{"formula": "Rb₂SeF₄Br₂", "sg": "#139", "case": "neutral Se self-interstitial, 36 atoms per supercell", "xc": "vdW-DF2", "theoretical width of the largest electronic gap close to EF [eV]": 1.764, "theoretical HOMO-LUMO gap [eV]": 1.764}